Computed values

According to transition-state theory on HSE06-D3(BJ)//r2SCAN+rVV10, the reaction N-InMe2* + NH3 + NH3 → N-InMe(NH2)* + CH4 + NH3 (co-reactant's ligand exchange; following N-H* + InMe3 → N-InMe2* + CH4; the grafted In is bonded to one N and two NH2 of the surface) on β-Si3N4(0001) with 6.0 NH2 and 6.0 NH per nm² (1.50 nm² cell) (remark: r2SCAN+rVV10 missed its lab check on barriers) has a log10 of the rate constant in s⁻¹ from the adsorbed state at 100 °C of -4.6, a log10 of the rate constant in s⁻¹ from the adsorbed state at 200 °C of -0.9, a log10 of the rate constant in s⁻¹ from the adsorbed state at 300 °C of 1.5 and a log10 of the rate constant in s⁻¹ from the adsorbed state at 400 °C of 3.3.
At the transition-state theory on rev-vdW-DF2//r2SCAN+rVV10 level, the reaction Ru(dmbd)(CO)3 → Ru(dmbd)(CO)2* + CO* (dissociative adsorption; dmbd = 2,3-dimethylbutadiene) on Ta(110) clean surface (slab model with a 1.23 nm² lateral cell) (remark: r2SCAN+rVV10 missed its lab check on barriers) shows a log10 of the rate constant in s⁻¹ from the adsorbed state at 100 °C of 8.0, a log10 of the rate constant in s⁻¹ from the adsorbed state at 200 °C of 9.0, a log10 of the rate constant in s⁻¹ from the adsorbed state at 300 °C of 9.7 and a log10 of the rate constant in s⁻¹ from the adsorbed state at 400 °C of 10.2.
At the transition-state theory on ωB97M-V//r2SCAN+rVV10 level, the etch step (*Si)2SiF2 + HF(g) + H2O(g) → (*Si)SiF3 + *SiH + H2O(g) (HF breaking the Si-Si back bond, with H2O as the proton's relay; once the site has reacted with 1 HF) on Si(111), with one H on each top Si atom (1.15 nm² cell) (remark: r2SCAN+rVV10 missed its lab check on barriers; a lower path may exist) shows a log10 of the rate constant (s⁻¹) from the adsorbed state at 25 °C of -14.8, a log10 of the rate constant (s⁻¹) from the adsorbed state at 250 °C of -3.9 and a log10 of the rate constant (s⁻¹) from the adsorbed state at 600 °C of 1.8.
At the transition-state theory on r2SCAN+rVV10 level, the reaction H* + H* → H2(g) (recombinative desorption) at neighbouring atoms of two dimers in one row (Si-H and Si-H) on otherwise uncovered Si(001)-2×1 surface, one Ga atom buried just below the reacting site (slab model with a 2.36 nm² lateral cell) (remark: this method missed its lab check on barriers; a bare dimer is flat rather than buckled in some state) shows a common logarithm of the reaction rate constant over the barrier (s⁻¹) at T = 400 °C of -1.7, a common logarithm of the reaction rate constant over the barrier (s⁻¹) at T = 600 °C of 2.0, a common logarithm of the reaction rate constant over the barrier (s⁻¹) at T = 800 °C of 4.3 and a common logarithm of the reaction rate constant over the barrier (s⁻¹) at T = 1000 °C of 5.9.